The reaction Sb(CH3)3(g) → Sb(CH3)2* + CH3* (dissociative adsorption) at the two atoms of one dimer (bare As and bare As) on bare InAs(001)-β2(2×4) (the dimer is a top one, 2.96 nm² cell) was studied in RPBE//r²SCAN+rVV10 (remark: r2SCAN+rVV10 missed its lab check on barriers; a higher saddle may lie on the way; the saddle covers only part of the step), where its transition state energy with respect to the isolated reactants equals 2.08 eV.

The S_N-H_i complex in wurtzite GaN (net spin 0 μB at charge +2 and 1 μB at charge +1) was studied in HISS + one-dimensional multiphonon theory with HSE06 coupling (remark: one charge is never the lowest (negative U); the pair isn't bound at some charges; from an extrapolated curve; near or past the s-wave limit, so it only shows fast capture; such values missed their lab check badly, and real capture can be far faster), where its direct MPE electron capture cross section at 300 K (initial charge +2) equals 1.9e-12 cm².

a single Pd adatom on Hf(0001) was studied in r²SCAN+rVV10 (remark: this method missed its lab check on barriers; the slab's magnetism may be an artefact), where its lowest-barrier direction's hop activation energy equals 0.281 eV.

Within optB88-vdW on rev-vdW-DF2 geometries, an ordered monolayer of the carboxylic acid C5H10O2 (R-COOH → RCOO* + H*, R = butyl, H* on a surface anion) on adsorbate-free α-Al2O3(1-102) (4.11 molecules per nm², 1 per cell) (remark: this kind of calculation missed its lab check; such changes were mostly too negative) is found to have a ΔΦ (vacuum level shift, no band bending) of -1.47 eV.

Within r²SCAN+rVV10 + harmonic transition-state theory on rescaled r²SCAN geometries and vibrations, Br migration by the interstitial mechanism in Ti2N (P42/mnm) (in the fastest direction, along [001], under 1 bar each of HBr and H2, as if the solution stayed dilute and no compound formed) (remark: not checked against measurements; the small cell strains the saddle, raising its energy; one saddle of the network is mostly a move of host atoms, with an assumed prefactor; rough, as the barrier is comparable to kT) is found to have a base-10 logarithm of the permeability in atoms per meter per second at 100 °C of -41.8, a base-10 logarithm of the permeability in atoms per meter per second at 400 °C of -15.9 and a base-10 logarithm of the permeability in atoms per meter per second at 800 °C of -3.8.

A Ga atom (neighbours O at 1.86, 1.91 and 1.96 Å; nearest metal In at 3.08 Å; 1.82 Å from the defect) with the most spin in its sphere at an O vacancy with one H 3.7 Å away (charge 0; as H on metal; the missing O was bonded to 3 Ga; the metals nearest to the vacant site are Ga at 1.8 Å, Ga at 1.9 Å, In at 2.7 Å, Ga at 2.9 Å and Ga at 3.8 Å) in amorphous oxide of In and Ga in the atomic ratio 1:2 was studied in r2SCAN (remark: a learned potential made the glass; this form is never the stable one in HSE06), where its s-projected atomic spin population (PAW sphere) equals 0.134 electrons, its atomic p spin population (PAW sphere) equals 0.103 electrons and its spin-up minus spin-down d occupation in the atom's PAW sphere equals 0.002 electrons.

Ti2AlN (P6_3/mmc, no. 194) (MAX-phase structure, in shear on (10-10) along [-12-10], other stresses relaxed) was studied in PBEsol, where its true shear stress at a shear strain of 1.4% equals 1.79 GPa, its true shear stress at a shear strain of 3.5% equals 4.43 GPa, its true shear stress at a shear strain of 7% equals 8.51 GPa, its true shear stress at a shear strain of 10.5% equals 12.2 GPa, its true shear stress at a shear strain of 14% equals 15.7 GPa and its true shear stress at a shear strain of 17.5% equals 18.8 GPa.

Within PBEsol ΔSCF on r²SCAN+rVV10 geometries, a Cl atom (bonded to Si; accepting an H bond from O) of intact adsorbed SiCl4 on hydroxylated monoclinic ZrO2(-111), with 4.5 bridging OH per nm² (coverage 0.75 per nm²) (remark: not checked against measurements; partly dissociated, with a bond stretched by over 18%; a bond of the surface opens) is found to have a Cl 2p3/2 binding energy minus that of Cl bonded to Si in gaseous SiCl4 of -3.34 eV.

Within r²SCAN+rVV10//rev-vdW-DF2, the reaction Ir(hfac)(CO)2* → Ir(CF3C(O)CC(CF3)O)(CO)2* + H* on Ir(211) precovered with 5.5 H per nm² (1.82 nm² cell, hfac: hexafluoroacetylacetonate) (remark: the same calculation in rev-vdW-DF2 missed its lab check on clean surfaces' barriers) is found to have an activation barrier relative to the adsorbed reactant of 1.36 eV, a transition-state energy relative to the gas-phase reactant of -2.36 eV and a change in apparent activation energy relative to the clean surface, both measured from the gas phase of 1.09 eV.

The Li_Mg-Li_Mg complex in MgO (Fm-3m, no. 225) (charge 0, spin 1, about D2h symmetry, nucleus: O with 5 Mg at 2.07 to 2.10 Å and 1 Li at 2.12 Å, 3.04 Å from the atom with the most spin, mean of 4 alike) was studied in HSE06 (remark: HSE06, which gave the structure, may spread the hole too far), where its PAW-sphere p spin population of the atom equals 0.046 electrons.

The point defect Pd_Ta in Ta4N3 (I4/mmm, no. 139) (vacancy-ordered rock-salt structure, the lowest of the inequivalent sites) was studied in PBEsol on r²SCAN geometries (remark: not checked against measurements), where its dissolution energy of Pd with elemental bulk Pd and Ta as reference states equals 2.13 eV.

O diffusion along the coincidence interface of Mo(110) with TiN(001) (matched at 12:10 surface cells, rotated by 26.2°, TiN strained by -1.9% and -4.1%) was studied in r2SCAN (remark: this method missed its lab check; an idealized interface), where its activation energy for diffusion along [-111] (including any defect formation energy) equals 1.27 eV and its activation energy for diffusion along [1-12] (including any defect formation energy) equals 1.27 eV.

Within r²SCAN+rVV10, α-quartz SiO2(0001) with 9.7 F per nm², after replacing 1.4 O per nm² by 2 F each (1.44 nm² cell) is found to have a mean Bader charge of added F bonded to 1 Si of -0.86 e and a d(F-Si), mean for added F bonded to 1 Si of 1.569 Å.

Within PBE0-D3(BJ)/SMD//B3LYP-D4, aqueous Si-O scission with OH⁻ as the etching species (SiF3-OSi(OH)3 cluster for SiO2) (4 further explicit waters, etchant at 1 mol/L, associative path) (remark: this method missed its lab check; the vibrations don't confirm a saddle) is found to have a first transition-state free energy referenced to the reactants at infinite separation (silicon–oxygen bond formation, 25 °C) of -18.4 kJ mol⁻¹.

A C atom (in C4H13N2OTi; bonded to 3 H and N; C-N 1.44 Å; one of 2 alike) of the adsorbed product of the step O-Ti(NMe2)3* + H2O → O-Ti(NMe2)2(OH)* + HNMe2 (earlier: Ti(NMe2)4 binds at O-H and loses NMe2 as HNMe2) on OH-terminated amorphous Ta2O5 (4.7 OH nm⁻²) (coverage 0.79 per nm²) was studied in HSE06 ΔSCF on r²SCAN+rVV10 geometries (remark: not checked against measurements; one small patch, and a learned potential made the glass; the surface is metastable, as it has a lower form; the product may have lower forms), where its C 1s BE shift, ref. C bonded to 3 H and N in gaseous Ti(NMe2)4, averaged over 8 such atoms equals -0.24 eV.

The band of the skeletal bend at Hf bonded to six O (mixed with the In-O stretch of O bonded to two Hf and In; symmetric Hf-O stretch of O bonded to two Hf and In; one mode per cell) at the reacting site after the step O-H* + InMe3 → O-InMe2* + CH4 on hydroxylated monoclinic HfO2(-111), with 2.3 terminal OH and 2.3 bridging OH per nm² (1.3 nm² cell) was studied in rev-vdW-DF2 (remark: not checked against measurements; the product may have lower forms), where its absolute IR intensity A per cell (E-field perpendicular to the surface) equals 130 km/mol.

Within r2SCAN, Pmc21 MgZnO2 doped with 1.3×10^21 cm^-3 Nb on Mg sites (6.25% substitution) (ordered alloy, periodic array of neutral dopants, at the undoped r2SCAN lattice, no spin-orbit coupling) (remark: not checked against measurements) is found to have a centroid of the lowest majority-spin Nb d-derived conduction-band level above the VBM of 3.16 eV, a lower edge of the lowest majority-spin Nb d band in the conduction band relative to the VBM of 3.14 eV, a top of the lowest spin-majority Nb d-derived band in the CB, measured from the VBM of 3.17 eV, an occupancy of the lowest majority-spin Nb d level in the conduction band of 100 % and a Nb site-projected fraction of the lowest majority-channel Nb d-like CB state of 79 %.

An In atom (bonded to 5 O at 2.07 to 2.25 Å) in amorphous oxide of In and Ga in the atomic ratio 2:1 (defect-free, quenched sample 6) was studied in r2SCAN (remark: such values missed their lab check, which had only other elements; a learned potential made the glass; the sign means little, as η is near 1), where its ¹¹⁵In quadrupolar coupling constant C_Q equals -175 MHz and its electric field gradient asymmetry parameter equals 0.93.

A Zn atom (bonded to 4 O; 2.97 Å from the defect) at an O vacancy (charge 0; the missing O was bonded to 3 In and 1 Zn; nearest metals Zn at 1.7 Å, In at 2.0 Å, In at 2.2 Å, In at 2.8 Å and Zn at 3.0 Å) in a-InGaZnO (In:Ga:Zn = 5:1:3) was studied in r2SCAN (remark: such values missed their lab check; a learned potential made the glass; it may ionize in a larger cell), where its ⁶⁷Zn quadrupolar coupling constant C_Q equals -27.5 MHz and its electric field gradient asymmetry parameter equals 0.84.

Within HSE06 on r²SCAN geometries, a Zn atom (bonded to 4 O at 1.92 to 2.07 Å) in amorphous In-Zn oxide (In:Zn = 1:5) (defect-free, quenched sample 4) (remark: such values missed their lab check; a learned potential made the glass) is found to have a ⁶⁷Zn quadrupolar coupling constant C_Q of 16.8 MHz.

The point defect Sc_Y in bixbyite Y2O3 (charge +1, spin 1/2, on the Y site with 6 O at a mean 2.28 Å, about C1 symmetry, nucleus: Y with 6 O at 2.16 to 2.64 Å, 2.64 Å from the atom with the most spin) was studied in PBEsol on HSE06 geometries, where its ∫(ρ↑ − ρ↓) dV over the atom's Voronoi cell equals -0.002 electrons.

Within DD-PBE0 on HSE06 geometries, Cu on Zn's site next to interstitial Li in wurtzite ZnO (P63mc) (charge +1, spin 1/2, about C1 symmetry, nucleus: Zn with 4 O at 1.90 to 2.03 Å and 1 Li at 2.42 Å, 3.49 Å from the atom with the most spin) is found to have a CQ(⁶⁷Zn) of -18.3 MHz and a ∫(ρ↑ − ρ↓) dV over the atom's Voronoi cell of 0.000 electrons.

The C_O-Zr_Ga complex in monoclinic Ga2O3 (charge -1, on the Ga site with 6 O at 1.94 to 2.08 Å and the O site with 4 Ga at 1.87 to 2.08 Å, atom: C with 3 Ga at 1.86 to 1.98 Å and 1 Zr at 2.10 Å, part of the defect) was studied in r²SCAN ΔSCF (remark: such values missed their lab check; less sure, as charge may have moved towards the hole), where its ΔEB(C 1s) relative to C_i (q = +4) equals -11.72 eV and its final-state contribution to the C 1s core-level shift relative to interstitial C in charge state +4 equals -1.23 eV.

Within RPBE, Ni (Fm-3m) (in shear on (111) along [-1-12], other stresses relaxed) (remark: past the first instability in PBEsol) is found to have a true shear stress at a shear strain of 17.5% of 13.0 GPa, a true shear stress at a shear strain of 21% of 14.4 GPa, a true shear stress at a shear strain of 24.5% of 15.1 GPa, a true shear stress at a shear strain of 26.2% of 15.2 GPa, a true shear stress at a shear strain of 28% of 15.1 GPa and a true shear stress at a shear strain of 31.5% of 14.5 GPa.

the gas-phase abstraction Co(acac)2 + Cl → Co(CH3C(O)CHC(CH2)O)(acac) + HCl (acac: acetylacetonate) was studied in r²SCAN-D4//ωB97X-D3(BJ) (remark: the same calculation in ωB97M-V missed its lab check on activation energies), where its activation enthalpy at 298 K (from separated reactants, quintet path) equals -57.7 kJ/mol.

An N atom (in C2H6N; bonded to 2 C, and to 2 Al of the surface) of reacted Ta(NMe2)5 (split into C8H24N4Ta (on Al and N) and C2H6N (on Al)) on bare AlN(10-10) (coverage 0.59 per nm²) was studied in HSE06 ΔSCF on r²SCAN+rVV10 geometries (remark: its lab check passed, but had no case like this; other products may be lower), where its N 1s BE (vs. E_vac of the adsorbate-free surface, one-point calibration to experiment) equals 403.06 eV and its ΔEB(N 1s) relative to the substrate line equals 1.94 eV.

SiHCl3 adsorbed on Si-terminated C54-TiSi2(111) precovered with 13.2 F per nm² (1.36 nm² cell) was studied in RPBE//rev-vdW-DF2 (remark: the same calculation in rev-vdW-DF2 missed its lab check on clean surfaces; the surface itself rearranges; the layer rearranges into a lower form than its reference; the search may have missed a lower arrangement of the layer; may include a further rebuilding of the surface; the layer is metastable), where its adsorbate binding energy (negative = attractive) equals 0.24 eV.

Within HSE06 (partly with r²SCAN force constants) + T-matrix and Boltzmann transport, the point defect Cl_P in cubic GaP (neutral, Cl relaxed off the site, 1e20 defects/cm³) (remark: the same calculation in r2SCAN missed its lab check; rough, as an atom is too loosely held to be harmonic) is found to have a lattice thermal conductivity (LTC) at T = 200 K of 32.2 W/(m·K), a lattice thermal conductivity (LTC) at T = 400 K of 19.6 W/(m·K) and a lattice thermal conductivity (LTC) at T = 600 K of 14.8 W/(m·K).

a free-standing (011) slab of polar orthorhombic (Pca21) Hf0.5Zr0.5O2 with 8 cation layers (polar axis c, Hf and Zr in alternate planes, at -3% biaxial strain, bare) was studied in PBEsol on r²SCAN+rVV10 geometries (remark: not checked against measurements; includes the effect of the field from its faces' net charge; it may have no barrier to the lower form; only metastable), where its slab excess energy over the equally strained bulk, divided by the combined area of both faces equals 1.988 J/m^2 and its E − E_bulk(monoclinic P21/c, unstrained) equals 668.3 meV per cation.

A Ge atom (bonded to 2 Si at 2.40 to 2.55 Å and 1 Ge at 2.46 Å; 2.0 Å from the defect's centre; 6.3 Å into the Si0.5Ge0.5 from the interface) at a Ge vacancy (charge 0; 4.9 Å into the Si0.5Ge0.5 from the interface) in a stack of Si0.5Ge0.5 grown pseudomorphically on Si(001) was studied in HSE06 ΔSCF (remark: atoms' shifts narrowly missed their lab check; one small model of the interface), where its ΔBE (Ge 2p, same atom, with defect minus without) equals -0.04 eV.

a single Rh atom adsorbed on monolayer 1T-PtS2 was studied in transition-state theory on PBEsol with r²SCAN+rVV10's prefactor (remark: the same calculation in r2SCAN+rVV10 missed its lab check on barriers), where its hopping rate per path in the easiest direction at 25 °C equals 5.9e+06 s⁻¹, its hopping rate per path in the easiest direction at 100 °C equals 9.1e+07 s⁻¹, its hopping rate per path in the easiest direction at 250 °C equals 2.1e+09 s⁻¹ and its hopping rate per path in the easiest direction at 400 °C equals 1.2e+10 s⁻¹.

interstitial Ni in amorphous Al2SiO5 (mean over cells' lowest sites) was studied in r²SCAN+rVV10 on r²SCAN geometries (remark: not checked against measurements; a learned potential made the glass; inside a band), where its (+2/+3) thermodynamic transition level above the valence band edge equals -1.04 eV.